Within r2SCAN+rVV10, a single W adatom on W(110) with Zr in a quarter of its top layer (remark: the added element's arrangement is assumed) is found to have a d<sub>TS</sub>(ad–W), shortest, lowest-barrier hop of 2.29 Å, a z<sub>TS</sub> − z<sub>top</sub>(clean) for the lowest-barrier hop of 1.66 Å, a Bader charge at the transition state of the lowest-barrier hop of -0.34 e and an absolute Hirshfeld spin moment of the adatom at the saddle point of the easiest hop of 0.30 μ_B.